Q: What does ωB97M-V/C-PCM//B3LYP-D4 give for water-induced rupture of the Ge–Ge bond in the model germanium cluster Ge(GeH3)2(OH)-GeH3 with the aid of NH3 in aqueous medium (associative attack at 1 molar etchant, with 3 more water molecules included explicitly) (remark: this method missed its lab check)?
A: The ΔG(separated reactants → reactant complex) at 25 °C is 27.3 kJ mol⁻¹, the ΔG(INT1, adduct) at 25 °C relative to separated reactants is 67.2 kJ mol⁻¹, the free energy of the second transition state (Ge–Ge bond breaking) with respect to the isolated reactants at 25 °C is 100.6 kJ mol⁻¹, the free energy of intermediate 2, with the bond cleaved and a new group on the centre, relative to the isolated reactants at 25 °C is 95.0 kJ mol⁻¹, the ΔG(TS3, H transfer) vs. separated reactants at 25 °C is 119.2 kJ mol⁻¹ and the Gibbs free energy of the product complex relative to the separated reactants at 25 °C is 19.2 kJ mol⁻¹.

Q: What does PBE0-D3(BJ)/SMD//B3LYP-D4 give for the aqueous cleavage of the Si-Sb bond of SiF3-SbH2 (a cluster model of antimony-doped silicon) by F⁻ (associative attack at 1 molar etchant, with 3 more water molecules included explicitly) (remark: this method missed its lab check)?
A: The ΔG(separated reactants → reactant complex) at 25 °C is 35.9 kJ mol⁻¹, the ΔG(INT1, adduct) at 25 °C relative to separated reactants is -12.5 kJ mol⁻¹, the Gibbs energy at 25 °C of the second transition state, where the silicon–oxygen bond forms, referenced to infinitely separated reactants is 12.6 kJ mol⁻¹, the second-intermediate free energy referenced to the free reactants (adduct, 25 °C) is 3.2 kJ mol⁻¹, the ΔG‡ for Si-Sb bond cleavage via TS3 measured from the separated reactants at 25 °C is 23.8 kJ mol⁻¹ and the G_rel of intermediate 3 (bond cleaved, new substituent on the central atom, 25 °C, zero at isolated reactants) is -3.4 kJ mol⁻¹.